Computed values

## BaPt4Mg (space group F-43m)
MS-PBEl results
formation energy: -0.58 eV/atom

## Al7As2Sb5 (space group R3m)
r2SCAN meta-GGA results
remark: without LO-TO splitting
highest zone-center phonon: 366 cm-1

## RbSnInBr4Cl2 (space group C2)
r2SCAN meta-GGA results
formation energy: -1.37 eV/atom

## Ba4Te3O (space group Pm-3m)
GGA-PBEsol results
electron effective mass: 0.36 m_e

## CsRbK2OI2 (space group I4mm)
r2SCAN meta-GGA results
remark: doubtful
hole mass (harmonic mean over directions): 2.058 m_e

## Y2WN4 (space group Fddd)
HSE06 hybrid DFT results
calculated band gap: 2.23 eV

## Cd5ZnO6 (space group P-4m2)
PBEsol0 results
highest zone-centre vibration of the computed cell: 610.8 cm⁻¹

## MnPt8 (space group I4/mmm)
r2SCAN meta-GGA results
magnetic moment: 0.60 μB/atom

## SrRhSi3 (space group I4mm)
r2SCAN meta-GGA results
formation energy: -0.62 eV/atom

## ordered Mg0.75Zn0.25O (space group P-43m)
WC results
formation energy: -2.40 eV/atom

## Pt2ZnGa2 (space group P-3m1)
WC results
formation energy: -0.56 eV/atom

## MoNi3 (space group P6_3/mmc)
HSE06 hybrid DFT results
remark: doubtful: it includes the strain energy of another functional's geometry
formation energy: 0.16 eV/atom

## Sc4Au6CuPd (space group I4mm)
HSE06 hybrid DFT results
calculated band gap: 0.00 eV

## Al3B2P3Sb2 (space group R3m), in the Al3B2P3As2 lattice
rMS-RPBEl results
density of states within about 0.2 eV of the Fermi level: 0.141 states/eV per atom

## Zr6Al2P (space group P-62m)
r²SCAN+D3(BJ) results
formation energy: -0.69 eV/atom

## BeCuSb (space group R-3m)
HSE06 hybrid DFT results
calculated band gap: 0.00 eV